DFT results

wurtzite beryllium oxide, B<sub>Be</sub>-F<sub>O</sub> complex, charge 0, atom: B with 3 O at 1.45 to 1.62 Å and 2 Be at 1.88 to 1.97 Å, part of the defect by PBEsol ΔSCF on r2SCAN geometries (remark: such values missed their lab check, which had only other elements) => ΔE<sub>B</sub>(B 1s) relative to B_Be (q = +1) -3.99 eV
cubic boron nitride, C<sub>N</sub>-Si<sub>B</sub> complex, charge 0, atom: B with 1 C at 1.55 Å and 3 N at 1.56 to 1.59 Å, 1.5 Å from the defect by HSE06 ΔSCF on r2SCAN geometries (remark: such values missed their lab check, which had only other elements) => B 1s binding energy shift with respect to the pristine bulk -1.09 eV
cubic BAs (space group F-43m), As on B's site next to a vacancy of B, charge -1, atom: B with 4 As at 2.05 to 2.08 Å, 3.4 Å from the defect by r2SCAN ΔSCF (remark: such values missed their lab check, which had only other elements; one k-point can split like atoms by about 0.3 eV) => B 1s binding energy shift with respect to the pristine bulk -0.69 eV, B 1s BE shift due to initial-state effects, relative to the perfect lattice -0.68 eV, screening contribution to the B 1s binding-energy shift with respect to the pristine crystal -0.01 eV
bare (10-10) face of beta-Si<sub>3</sub>N<sub>4</sub>, B atom (in BCl2; bonded to 2 Cl, and to N of the surface) of reacted BCl3 (split into BCl2 (on N) and Cl (on Si)), adsorbate coverage of 0.76 per nm² by PBEsol ΔSCF on r2SCAN+rVV10 geometries (remark: not checked against measurements; other products may be lower; less sure, as electrons probably drifted into a level that the hole pulls down) => B 1s core-level shift with respect to B bound to 3 Cl atoms in gaseous BCl<sub>3</sub> -2.22 eV
zinc-blende gallium arsenide (space group F-43m), B<sub>Ga</sub>-Zn<sub>Ga</sub> complex, charge -1, atom: B with 4 As at 2.15 to 2.18 Å, part of the defect by HSE06 ΔSCF on r2SCAN geometries (remark: such values missed their lab check, which had only other elements; one k-point can split like atoms by about 0.3 eV) => ΔE<sub>B</sub>(B 1s) relative to B_Ga (q = 0) -0.30 eV
bare NiSi (010) substrate (Pnma axes, b < a, c), B atom (bonded to 3 C, and to Si and Ni of the surface) of intact adsorbed BMe3, adsorbate coverage of 0.89 per nm² by RPBE ΔSCF on r2SCAN+rVV10 geometries (remark: not checked against measurements; the thin slab distorts; the surface is metastable, as it has a lower form) => core-level B 1s binding-energy shift (relative to B bonded to 3 C in gaseous BMe3, after adding the adsorbate-free surface's work function) -2.10 eV
hydroxylated (0001) surface of α-Al<sub>2</sub>O<sub>3</sub> with OH coverages of 5.1 nm⁻² (terminal) and 5.1 nm⁻² (bridging), B atom (in BCl2; bonded to 2 Cl, and to 2 O of the surface) of reacted BCl3 (split into BCl2 (on O) and Cl (on Al)), adsorbate coverage of 0.73 per nm² by PBEsol ΔSCF on r2SCAN+rVV10 geometries (remark: not checked against measurements; other products may be lower) => B 1s core-level shift with respect to B bound to 3 Cl atoms in gaseous BCl<sub>3</sub> -1.19 eV